Task: estimate the r2SCAN result for the (Al_Y + Zr_Y) complex in cubic O3Y2 (charge -1, C1 symmetry, further mode above the host's phonon bands: the only one, largest on an O with 1 Zr, 2 Y and 1 O as neighbours) (remark: the structure may be metastable in r2SCAN).
Answer: mode frequency (harmonic) 672 1/cm